{"formula": "calcium lanthanum sulphide", "sg": "#122", "xc": "GGA-PBE", "formation energy from the elements [eV per atom]": -2.18}
{"formula": "Hf2ZrO6", "sg": "#31", "xc": "HSE06 hybrid DFT", "theoretical band-gap energy [eV]": 5.21}
{"formula": "BaAuSn3", "sg": "I4mm", "xc": "r2SCAN meta-GGA", "ρ_calc [g/cm^3]": 8.02, "formation energy with respect to competing phases [meV atom⁻¹]": -18, "E_coh [eV per atom]": 3.61, "density of states at the Fermi level [per eV per atom]": 0.23}
{"formula": "LiNi2FeO4", "sg": "#119", "xc": "r2SCAN linear response", "mean-field Néel temperature T_N from linear-response theory [K]": 641}
{"formula": "Li2CoO3", "sg": "C2/m", "xc": "r2SCAN+U", "net spin moment [Bohr magnetons per atom]": 0.17}
{"formula": "LaAuBi", "sg": "#194", "case": "no spin", "xc": "GGA-PBE", "formation energy from the elements [eV per atom]": -0.84}
{"formula": "Mn4As2Se", "sg": "#63", "xc": "r2SCAN meta-GGA", "cell volume per atom [A^3/atom]": 22.4}
{"formula": "SbAsP2Se6", "sg": "P1", "xc": "r2SCAN+rVV10", "ρ_calc [g/cm^3]": 4.53, "formation energy with respect to competing phases [meV atom⁻¹]": 37, "E_coh [eV per atom]": 3.03}